Task: estimate the ωB97X-D3(BJ) result for the reactant complex of the gas-phase ligand exchange MoOF4 + Al(C2H5)3 → MoO(C2H5)F3 + Al(C2H5)2F (singlet).
Answer: Al–F separation for the bond created by the reaction 2.11 Å and Al-F Mayer bond order (bond formed by the reaction) 0.19